## orthorhombic NbZr2B4 (space group No. 71), at the lattice parameters of Ti2NbB4
PBEsol results
spectral reflectance at 589 nm: 54.24 %
real refractive index (589 nm): 3.583
k at 589 nm: 3.212
real refractive index (193 nm): 2.068
k at 193 nm: 2.228

## tetragonal AgMn2Hf3 (space group No. 123), at p = 10 GPa
r2SCAN results
spectral reflectance at 589 nm: 49.66 %
real refractive index (589 nm): 3.724
k at 589 nm: 2.697
real refractive index (193 nm): 1.763
k at 193 nm: 2.426

## beta-silver gallate, [001]–[010] shear strain: +1.8%
PBEsol results
spectral reflectance at 589 nm: 15.64 %
real refractive index (589 nm): 2.224
k at 589 nm: 0.389
real refractive index (193 nm): 1.909
k at 193 nm: 0.732

## hexagonal TiHfP (space group No. 189), +1% axial strain along [11-20] at fixed cross-section
PBEsol results
spectral reflectance at 589 nm: 58.56 %
real refractive index (589 nm): 2.708
k at 589 nm: 3.520
real refractive index (193 nm): 2.126
k at 193 nm: 2.109

## orthorhombic InPt4La (space group No. 65)
PBEsol results
spectral reflectance at 589 nm: 61.73 %
real refractive index (589 nm): 2.721
k at 589 nm: 3.820
real refractive index (193 nm): 1.590
k at 193 nm: 1.565

## cubic perovskite barium bismuth oxide
LDA results
spectral reflectance at 589 nm: 8.944 %
real refractive index (589 nm): 1.800
k at 589 nm: 0.260
real refractive index (193 nm): 2.223
k at 193 nm: 1.451

## cubic titanium trialuminide, +0.75% equibiaxial strain in (001)
PBEsol results
spectral reflectance at 589 nm: 51.34 %
real refractive index (589 nm): 3.224
k at 589 nm: 2.943
real refractive index (193 nm): 0.680
k at 193 nm: 3.029

## Y2HfTiZn12 (space group P-6m2)
PBEsol results
spectral reflectance at 589 nm: 53.79 %
real refractive index (589 nm): 2.714
k at 589 nm: 3.114
real refractive index (193 nm): 1.042
k at 193 nm: 2.441

## rhombohedral IrMg3O6 (space group No. 148), +2% biaxial strain parallel to (0001), zero out-of-plane strain
OFR2 results
spectral reflectance at 589 nm: 31.14 %
real refractive index (589 nm): 1.379
k at 589 nm: 1.533
real refractive index (193 nm): 1.737
k at 193 nm: 1.296

## cubic SrTiO3 (space group Pm-3m), +4.5% shear strain between [001] and [110]
HSE06+BSE results
spectral reflectance at 589 nm: 19.09 %
real refractive index (589 nm): 2.551
expt.: unstrained SrTiO3 (Pm-3m): refractive index = 2.409 (single crystal, at 589 nm)

## 1T-palladium diselenide, uniaxial strain ∥ [1-100]: -1%
PBEsol results
spectral reflectance at 589 nm: 74.16 %
real refractive index (589 nm): 2.247
k at 589 nm: 4.923
real refractive index (193 nm): 1.588
k at 193 nm: 1.067

## tetragonal MoV5Si2 (space group No. 115)
PBEsol results
spectral reflectance at 589 nm: 57.38 %
real refractive index (193 nm): 1.526